Computed values

[a fit to the RPA's screening (on r²SCAN's bands)] hexagonal PbCa2Cl6 (space group P-6): inverse screening length = 1.31 Å⁻¹
[a fit to the RPA's screening (on r²SCAN's bands)] tetragonal ZnLiPS4 (space group I-4): inverse screening length = 1.24 Å⁻¹
[a fit to the RPA's screening (on r²SCAN's bands)] LiBH4 (space group P21): inverse screening length = 1.22 Å⁻¹
[a fit to the RPA's screening (on r²SCAN's bands)] orthorhombic InTlRb2H4 (space group Amm2): inverse screening length = 1.00 Å⁻¹
[a fit to the RPA's screening (on r²SCAN's bands)] tetragonal RbHSe (space group P4/nmm): inverse screening length = 1.16 Å⁻¹
[a fit to the RPA's screening (on r²SCAN's bands)] cubic BiK6H2I (space group Fm-3m): inverse screening length = 1.07 Å⁻¹
[a fit to the RPA's screening (on r²SCAN's bands)] orthorhombic AlZnPSe (space group Pmn2_1): inverse screening length = 1.22 Å⁻¹
[a fit to the RPA's screening (on r²SCAN's bands)] cubic AgI (space group Fm-3m): inverse screening length = 1.26 Å⁻¹
[a fit to the RPA's screening (on r²SCAN's bands)] CaCd2AsP (space group P3m1): inverse screening length = 1.25 Å⁻¹
[a fit to the RPA's screening (on r²SCAN's bands)] cubic MgI2 (space group Fd-3m): inverse screening length = 1.17 Å⁻¹
[a fit to the RPA's screening (on r²SCAN's bands)] Li2In2GeSe6 (space group Cc): inverse screening length = 1.16 Å⁻¹
[a fit to the RPA's screening (on r²SCAN's bands)] rhombohedral AlLi3H6 (space group R-3): inverse screening length = 1.17 Å⁻¹
[a fit to the RPA's screening (on r²SCAN's bands)] orthorhombic AlAgRb2C6 (space group Pmm2): inverse screening length = 1.21 Å⁻¹
[a fit to the RPA's screening (on r²SCAN's bands)] BeTe (space group F-43m): inverse screening length = 1.21 Å⁻¹
[a fit to the RPA's screening (on r²SCAN's bands)] K2PdC2 (space group P-3m1): inverse screening length = 1.14 Å⁻¹
[a fit to the RPA's screening (on r²SCAN's bands)] inverse spinel In2MgS4 (space group Imma): inverse screening length = 1.25 Å⁻¹
[a fit to the RPA's screening (on r²SCAN's bands)] monoclinic BeCa2N2 (space group C2/m): inverse screening length = 1.32 Å⁻¹
[a fit to the RPA's screening (on r²SCAN's bands)] cubic CaCl2 (space group Fm-3m): inverse screening length = 1.32 Å⁻¹
[a fit to the RPA's screening (on r²SCAN's bands)] tetragonal BaRa2I6 (space group I4/mmm): inverse screening length = 1.15 Å⁻¹
[a fit to the RPA's screening (on r²SCAN's bands)] orthorhombic SnInCsCl6 (space group Pna2_1): inverse screening length = 1.18 Å⁻¹
[a fit to the RPA's screening (on r²SCAN's bands)] tetragonal Li4NF (space group I4_1/a): inverse screening length = 1.22 Å⁻¹
[a fit to the RPA's screening (on r²SCAN's bands)] orthorhombic SiP2 (space group Pnma): inverse screening length = 1.22 Å⁻¹
[a fit to the RPA's screening (on r²SCAN's bands)] rhombohedral GaGeTe (space group R-3m): inverse screening length = 1.16 Å⁻¹
[a fit to the RPA's screening (on r²SCAN's bands)] trigonal ZnMg2P2 (space group P3m1): inverse screening length = 1.23 Å⁻¹